{"formula": "Rb2VF4", "sg": "I4/mmm", "case": "neutral F vacancy (next to 1 V), 28-atom cell", "xc": "DFT (PBEsol)", "net spin moment of the cell [μB]": 1, "largest spin moment on one atom [μB]": 2.442}
{"formula": "monoclinic CoPdNi(001) surface", "sg": "#12", "case": "film thickness 10.1 Å", "xc": "HSE06 hybrid DFT", "remark": "doubtful: it includes the strain energy of another functional's geometry", "surface energy [J/m2]": 1.48}
{"formula": "Cr3Si-type triniobium aluminide", "case": "Au_Nb, 1 out of 24", "xc": "r2SCAN meta-GGA", "density of states within about 0.4 eV of the Fermi level [states/eV per atom]": 0.974}
{"formula": "monoclinic Hg2Zn8S2Te5Se3", "sg": "#5", "xc": "mBJ", "electron effective mass [m_e]": 0.17}
{"formula": "tetragonal SnSi5C6", "sg": "#115", "case": "neutral V_Sn, 48-atom supercell, referenced to the pure elements", "xc": "DFT (PBEsol)", "formation energy [eV]": 4.66}
{"formula": "CsTlCu2Cl4", "sg": "I222", "case": "(100) surface, 11.1 Å film", "xc": "HSE06 hybrid DFT", "calculated smallest direct gap [eV]": 4.360}
{"formula": "monoclinic Ti10CuSb5", "sg": "#5", "case": "W_Ti (6-fold site), 1 out of 20", "xc": "DFT-LDA", "density of states within about 0.4 eV of the Fermi level [states/eV per atom]": 0.971}
{"formula": "tetragonal Ni2MnGa(100) surface", "sg": "#139", "case": "film thickness 5.6 Å", "xc": "PET-OMat-S (machine-learned potential)", "surface energy [J/m2]": 1.78}
{"formula": "tetragonal Hf3TiPd2(110) surface", "sg": "#99", "case": "film thickness 9.1 Å", "xc": "DFT (PBEsol)", "calculated band gap [eV]": 0.00}
{"formula": "tetragonal Cd3Hg2S4Se(100) surface", "sg": "#119", "case": "film thickness 8.3 Å", "xc": "DFT-LDA", "remark": "doubtful: it includes the strain energy of another functional's geometry", "surface energy [J/m2]": 0.42}
{"formula": "delta-Pd2Al3", "xc": "r2SCAN meta-GGA", "lattice constant a [Å]": 4.218, "lattice constant c [Å]": 5.158, "density [g/cm³]": 6.137, "mean distance to the nearest neighbour [Å]": 2.531, "shortest distance between two atoms [Å]": 2.522, "measured": "a = 4.22, c = 5.15 Å (Ni2Al3 type (D5_13), hexagonal, X-ray diffraction), density = 6.132 g/cm³ (X-ray)"}
{"formula": "orthorhombic Au6Ag5In", "sg": "#71", "xc": "r2SCAN meta-GGA", "volume [Å³/atom]": 17.7}
{"formula": "tetragonal TiRhCu2", "sg": "#139", "xc": "r2SCAN meta-GGA", "formation energy [eV/atom]": -0.41}
{"formula": "WV2O6", "sg": "P42/mnm", "case": "Mo substituting for W, 1 in 4", "xc": "HSE06 hybrid DFT", "density of states within about 0.4 eV of the Fermi level [states/eV per atom]": 0.079, "spin polarisation near the Fermi level [%]": 100, "net spin moment of the cell [μB]": 16, "largest spin moment on one atom [μB]": 1.613}
{"formula": "Cs3Ag3P2", "sg": "R-3m", "xc": "r2SCAN+D4", "calculated widest gap near the Fermi level [eV]": 1.770, "calculated gap between filled and empty levels [eV]": 1.770}
{"formula": "tetragonal Zn2GaPN4", "sg": "#82", "xc": "r2SCAN meta-GGA", "bulk modulus [GPa]": 200}
{"formula": "cubic MgIrRhAl", "sg": "#216", "xc": "PET-OMat-S (machine-learned potential)", "formation energy [eV/atom]": -0.76}
{"formula": "trigonal Ba3YFe2O9", "sg": "#164", "xc": "PBEsol+DMFT", "largest lasting moment of a d shell in the paramagnet [μB]": 3.424, "largest instantaneous moment of a d shell [μB]": 3.628}
{"formula": "YPtZnAl2", "sg": "I4mm", "case": "(100) surface, 12.2 Å film", "xc": "DFT (PBEsol)", "work function [eV]": 4.29}
{"formula": "rhombohedral Au3AgZn4", "sg": "#166", "xc": "HSEsol", "density of states within about 0.4 eV of the Fermi level [states/eV per atom]": 0.212}
{"formula": "HfZrBi", "sg": "I4mm", "case": "(110) surface, 10.6 Å film", "xc": "r2SCAN+SOC", "density of states within about 0.2 eV of the Fermi level [states/eV per atom]": 1.083}
{"formula": "tetragonal magnesium tin nitride (MgSnN2)", "sg": "#122", "xc": "DFT-LDA", "remark": "doubtful: it includes the strain energy of another functional's geometry", "formation energy [eV/atom]": -0.62}
{"formula": "cubic HfZrZn4", "sg": "#216", "case": "neutral Zn_Zr, 24-atom supercell, referenced to the pure elements", "xc": "HSE06 hybrid DFT", "remark": "doubtful: it includes the strain energy of another functional's geometry", "formation energy [eV]": 0.12}
{"formula": "Ca4YSe5", "sg": "I4/m", "case": "(110) surface, 13.0 Å film", "xc": "DFT (PBEsol)", "density of states within about 0.2 eV of the Fermi level [states/eV per atom]": 0.247}
{"formula": "monoclinic FePd2Pt2", "sg": "#8", "xc": "DFT-LDA", "density of states within about 0.4 eV of the Fermi level [states/eV per atom]": 1.234, "spin polarisation near the Fermi level [%]": -17.34, "largest spin moment on one atom [μB]": 3.061}
{"formula": "rhombohedral Rh4Bi3PS4", "sg": "#146", "xc": "PBE0", "median energy of the optical transitions [eV]": 3.728}
{"formula": "orthorhombic trititanium aluminide (Ti3Al)", "sg": "#59", "xc": "TM", "calculated band gap [eV]": 0.00, "measured": "Ti3Al (P63/mmc): band gap = 0 eV (metallic, no gap)"}
{"formula": "trigonal LaAuZnAs2(11-20) surface", "sg": "#156", "case": "film thickness 8.6 Å", "xc": "r2SCAN meta-GGA", "electron affinity [eV]": 3.18}
{"formula": "orthorhombic Sc6NiGa5", "sg": "#65", "xc": "DFT (PBEsol)", "formation energy [eV/atom]": -0.61}
{"formula": "hexagonal Mo2CSi", "sg": "#187", "xc": "PET-MAD-S 1.6 (machine-learned potential)", "shear modulus (Hill average) [GPa]": 137.4, "Young's modulus (Hill average) [GPa]": 349.2, "elastic constant C11 [GPa]": 401.2, "elastic constant C12 [GPa]": 128.1, "elastic constant C13 [GPa]": 205.4, "elastic constant C33 [GPa]": 415.7}
{"formula": "rhombohedral TiSn3S7Se", "sg": "#160", "case": "neutral S_i, 24 atoms per supercell", "xc": "Hartree-Fock", "remark": "doubtful: the cell, or its vacuum, may be too small for this result", "calculated widest gap near the Fermi level [eV]": 6.521, "calculated gap between filled and empty levels [eV]": 6.521}
{"formula": "tetragonal AgCuAl(100) surface", "sg": "#107", "case": "film thickness 7.8 Å", "xc": "DFT-LDA", "remark": "doubtful: it includes the strain energy of another functional's geometry", "surface energy [J/m2]": 1.62}